DFT results

adsorbate-free Pt (111) facet, surface Pt atom (bonded to H and 9 Pt, and to Si of the adsorbate; 0.2 Å above the adsorbate-free surface's top heavy atom) beside reacted SiHMe3 (split into C3H9Si (on Pt) and H (on Pt)), coverage 0.94 per nm² | r2SCAN ΔSCF on r2SCAN+rVV10 geometries (remark: its lab check passed, but had no case like this; other products may be lower) | Pt 4f7/2 BE (vs. E<sub>F</sub>, one-point calibration to experiment): 71.56 eV | Pt 4f7/2 CLS relative to the substrate component: 0.50 eV | Pt 4f7/2 initial-state shift vs. the substrate line: -0.06 eV | final-state component of the Pt 4f7/2 CLS (referenced to the substrate line): 0.56 eV